First-principles data

crystal  symmetry  case  theory  remark  E$_{surf}$ [J m-2]
orthorhombic Hf$_{2}$ZrIrN  No. 63  (130) face  DFT-r2SCAN  -  1.92
Cu3RuO6  R-3  (21-31) surface  DFT-r2SCAN  -  0.87
stannite-type Cu$_{2}$HgGeTe$_{4}$  -  (111) face  r²SCAN+rVV10  -  0.51
K4ZnW3O12  P-1  (010) surface  DFT-r2SCAN  -  0.29
rhombohedral Y$_{3}$RuO$_{6}$  No. 148  (31-42) face  DFT-r2SCAN  may be polar  1.38
rhombohedral Pb$_{4}$Zr$_{3}$TeO$_{13}$  No. 160  (10-17) face  r²SCAN+rVV10  -  1.15
tetragonal copper magnesium tin sulfide  No. 121  (001) face  r²SCAN+rVV10  -  0.50
Ru2Al3  P-3m1  (01-12) surface  DFT-r2SCAN  -  1.89
orthorhombic La$_{4}$O$_{4}$S$_{3}$  No. 38  (013) face  DFT-r2SCAN  -  0.76
A15 Nb$_{3}$Te  -  (321) face  DFT-r2SCAN  -  1.76
orthorhombic Er$_{5}$Bi$_{2}$  No. 63  (010) face  r²SCAN+rVV10  -  0.88
tetragonal Hf$_{3}$P  No. 86  (201) face  DFT-r2SCAN  -  2.12
trigonal Mn$_{4}$Fe$_{2}$Ga$_{3}$  No. 164  (01-12) face  DFT-r2SCAN  -  1.49
rhombohedral Na$_{9}$ScMo$_{6}$O$_{24}$  No. 148  (02-21) face  DFT-r2SCAN  -  0.44
tetragonal MgHg$_{4}$Te$_{5}$  No. 82  (120) face  DFT-r2SCAN  -  0.19
hexagonal Lu$_{2}$NS  No. 194  (20-21) face  DFT-r2SCAN  -  1.41